Crystal	Symmetry	System	Functional	Result
NbScSrBaO6	Cm, monoclinic	biaxial ε∥ = +0.5%, (001) plane	GGA-PBEsol	energy relative to the unstrained cell 0.611 meV/atom; mean in-plane stress, positive in tension 1.459 GPa
zinc-blende SiGe	F-43m	-0.5% uniaxial strain along [110]	MS0	energy relative to the unstrained cell 0.284 meV/atom; uniaxial stress, positive in tension -0.780 GPa